DD-PBE0 on HSE06 geometries predicts that a C–F defect pair (C_O–F_O) in monoclinic zirconium(IV) oxide [P2_1/c, no. 14] (charge 0, spin 1/2, on the O site with 4 Zr at a mean 2.21 Å and the O site with 3 Zr at a mean 2.09 Å, about C1 symmetry, nucleus: Zr with 6 O at 2.07 to 2.33 Å and 1 C at 2.20 Å, 2.2 Å from the atom with the most spin) (remark: this charge is never the stable one; the isotropic part is numerically unsure by about 3 MHz; the isotropic part lacks core polarization) has an isotropic ⁹¹Zr HFCC of -5.00 MHz.